According to HSE06, the (100) C14H14Cl2N4Zn surface in P21 (outermost layer H (out of CH2), subsurface H (out of NH), H, half a plane of C, C, N (out of NH), Cl, CH (out of CH2) and CH3, from the bulk band edges) has an electron affinity of 1.03 eV.

At the r2SCAN level, the (111) surface of Sc3InO in Pm-3m (ending in half a plane of O over Sc3In) shows a work function φ of 4.04 eV.